Calculated properties

Compound & Space group & System & Method & Theoretical band gap [eV] \\
\hline
CuLuSi & P6$_{3}$mc & biaxially strained by +1% in the (0001) plane & HSE06 hybrid DFT & 0.00 \\
Zn$_{2}$CoY$_{3}$ & P4/mmm & - & r2SCAN meta-GGA & 0.00 \\
Ga$_{6}$CdZn$_{2}$Hf$_{3}$ & C2/m & - & HSE06 hybrid DFT & 0.00 \\
AuSCl & P-1 & - & optB86b-vdW & 0.37 \\